First-principles data

rev-vdW-DF2 run on Sc_Ti defect at a depth of 2.8 Å in Si/Ti-terminated C54-TiSi2(131), axes a < b < c (remark: this method missed its lab check on pure metals) finished: Sc-for-Ti substitution energy vs. solid scandium and titanium = 0.64 eV, segregation energy E_seg with respect to the same type of site at a depth of 4.6 Å (negative if this site is favoured) = -0.01 eV
PBEsol on r2SCAN geometries run on Sb on Ta's site in amorphous Ta50N32O18, mean over sites (remark: not checked against measurements; a learned potential made the glass) finished: substitution energy with bulk Sb and bulk Ta as reference states = 2.94 eV
rev-vdW-DF2 run on Ag in place of one Ni atom in the top plane of the ferromagnetic Ni(100) surface (remark: this method missed its lab check on pure metals) finished: reaction energy for substituting Ag for Ni, consuming solid Ag and forming ferromagnetic solid Ni = -0.18 eV, segregation energy E_seg with respect to the same type of site at a depth of 5.2 Å (negative if this site is favoured) = -1.28 eV
r2SCAN+rVV10 on rescaled rev-vdW-DF2 geometries run on single Zr-for-Nb substitution 3.3 Å under the terminating Si plane of NbSi2(10-12) (remark: the same calculation in rev-vdW-DF2 missed its lab check on pure metals) finished: Zr-for-Nb substitution energy vs. solid zirconium and niobium = 0.02 eV, segregation energy E_seg with respect to the same type of site at a depth of 4.1 Å (negative if this site is favoured) = -0.25 eV
BEEF-vdW on rescaled rev-vdW-DF2 geometries run on Mg in place of one Mo atom 0.1 Å below the Mo/Si-terminated tetragonal MoSi2(110) surface (remark: the same calculation in rev-vdW-DF2 missed its lab check on pure metals) finished: Mg-for-Mo substitution energy vs. solid magnesium and molybdenum = 0.77 eV, segregation energy E_seg with respect to the same type of site at a depth of 4.6 Å (negative if this site is favoured) = -2.51 eV
DFT-r2SCAN run on Ti_Ru in a-Ru50Zr50, mean over sites (remark: not checked against measurements; a learned potential made the glass) finished: substitution energy with bulk Ti and bulk Ru as reference states = 0.50 eV
RPBE on r2SCAN geometries run on Ge_Nb in a-Ni60Nb40, mean over sites (remark: not checked against measurements; a learned potential made the glass; only 2 sites gave a value) finished: substitution energy with bulk Ge and bulk Nb as reference states = -0.12 eV
DFT-r2SCAN run on Na_W in a-W36Si14N50, mean over sites (remark: not checked against measurements; a learned potential made the glass) finished: substitution energy with bulk Na and bulk W as reference states = -0.11 eV
r2SCAN+rVV10 on rescaled rev-vdW-DF2 geometries run on Ir in place of one Al atom 2.1 Å below the Al/Co-terminated CoAl(110) surface (remark: the same calculation in rev-vdW-DF2 missed its lab check on pure metals; the slab may have a lower magnetic state; magnetic, but relaxed without spin) finished: Ir-for-Al substitution energy vs. solid iridium and aluminum = 2.29 eV, segregation energy E_seg with respect to the same type of site at a depth of 4.1 Å (negative if this site is favoured) = -0.40 eV
r2SCAN+rVV10 on rescaled rev-vdW-DF2 geometries run on H-doped ferromagnetic Co(0001) (one Co site substituted, 1.9 Å below the surface), H sits at the side of the vacancy, whose formation is included (remark: the same calculation in rev-vdW-DF2 missed its lab check on pure metals) finished: energy to substitute H for Co, with H from ½ H2(g) and Co returned to ferromagnetic Co(s) = 1.87 eV, segregation energy E_seg with respect to the same type of site at a depth of 4.0 Å (negative if this site is favoured) = -0.09 eV
DFT-r2SCAN run on Nb_W in a-Ta40W35Si25, mean over sites (remark: not checked against measurements; a learned potential made the glass; only 2 sites gave a value) finished: substitution energy with bulk Nb and bulk W as reference states = -0.38 eV
RPBE on rescaled rev-vdW-DF2 geometries run on one Pd-for-Si substitution 3.1 Å deep in PtSi(011) with Si termination, axes b < a < c (remark: the same calculation in rev-vdW-DF2 missed its lab check on pure metals) finished: Pd-for-Si substitution energy vs. solid palladium and silicon = 0.93 eV, segregation energy E_seg with respect to the same type of site at a depth of 5.1 Å (negative if this site is favoured) = 0.04 eV
r2SCAN+rVV10 on rescaled rev-vdW-DF2 geometries run on Ru(10-10) with one Ru atom 0.7 Å below the surface replaced by Pd (remark: the same calculation in rev-vdW-DF2 missed its lab check on pure metals) finished: Pd-for-Ru substitution energy vs. solid palladium and ruthenium = 0.09 eV, segregation energy E_seg with respect to the same type of site at a depth of 4.6 Å (negative if this site is favoured) = -0.40 eV
rev-vdW-DF2 run on Zr in place of one Rh atom in the top plane of the Rh(110) surface (remark: this method missed its lab check on pure metals) finished: Zr-for-Rh substitution energy vs. solid zirconium and rhodium = -2.80 eV, segregation energy E_seg with respect to the same type of site at a depth of 5.2 Å (negative if this site is favoured) = -0.61 eV
r2SCAN+rVV10 on rescaled rev-vdW-DF2 geometries run on Si-terminated tetragonal WSi2(112) surface with one Si atom at 2.5 Å depth replaced by Pd (remark: the same calculation in rev-vdW-DF2 missed its lab check on pure metals) finished: Pd-for-Si substitution energy vs. solid palladium and silicon = 1.76 eV, segregation energy E_seg with respect to the same type of site at a depth of 4.4 Å (negative if this site is favoured) = -0.44 eV
RPBE on rescaled rev-vdW-DF2 geometries run on one Sn-for-Al substitution 2.9 Å deep in NiAl(100) with Al termination (remark: the same calculation in rev-vdW-DF2 missed its lab check on pure metals; the clean slab may be magnetic) finished: impurity formation energy E_form for Sn in place of Al, relative to the elemental solids α-Sn and Al = 1.64 eV
r2SCAN+rVV10 on rescaled rev-vdW-DF2 geometries run on Pd substituting for one Si atom in the top layer of the Co/Si-terminated CoSi(100) surface (remark: the same calculation in rev-vdW-DF2 missed its lab check on pure metals; the slab may have a lower magnetic state; the clean slab may be magnetic) finished: Pd-for-Si substitution energy vs. solid palladium and silicon = 1.69 eV
RPBE on rescaled rev-vdW-DF2 geometries run on Zr in place of one Al atom 5.4 Å below the Al-terminated Al3Ti(110) surface (remark: the same calculation in rev-vdW-DF2 missed its lab check on pure metals) finished: Zr-for-Al substitution energy vs. solid zirconium and aluminum = 1.17 eV
r2SCAN+rVV10 on rescaled rev-vdW-DF2 geometries run on single C-for-Ti substitution 0.8 Å under the mixed Si–Ti termination of TiSi(210), axes b < c < a, C relaxes off the site (remark: the same calculation in rev-vdW-DF2 missed its lab check on pure metals; run without spin, though it may be magnetic; metastable, as the impurity lies lower away from the site) finished: C-on-Ti formation energy E_form (chemical potentials: gas-phase CH4 − 2 H2 for C, elemental solid for Ti) = 5.47 eV, segregation energy E_seg with respect to the same type of site at a depth of 5.1 Å (negative if this site is favoured) = -0.58 eV
RPBE on r2SCAN geometries run on Re_Ti in a-Ru50Ti50, mean over sites (remark: not checked against measurements; a learned potential made the glass; only 1 site gave a value) finished: substitution energy with bulk Re and bulk Ti as reference states = 0.99 eV
DFT-r2SCAN run on Si_Ta in a-Ni50Ta50, mean over sites (remark: not checked against measurements; a learned potential made the glass; only 2 sites gave a value) finished: substitution energy with bulk Si and bulk Ta as reference states = -1.04 eV
BEEF-vdW on rescaled rev-vdW-DF2 geometries run on single Ge-for-Ti substitution 3.8 Å under the mixed Si–Ti termination of Ti5Si3(0001) (remark: the same calculation in rev-vdW-DF2 missed its lab check on pure metals) finished: Ge-for-Ti substitution energy vs. solid germanium and titanium = 2.09 eV
rev-vdW-DF2 run on single Nb-for-Ru substitution 4.2 Å under the mixed Al–Ru termination of RuAl(110) (remark: this method missed its lab check on pure metals) finished: Nb-for-Ru substitution energy vs. solid niobium and ruthenium = 0.55 eV
DFT-r2SCAN run on Y_W in a-Ta40W35Si25, mean over sites (remark: not checked against measurements; a learned potential made the glass; only 2 sites gave a value) finished: substitution energy with bulk Y and bulk W as reference states = 1.42 eV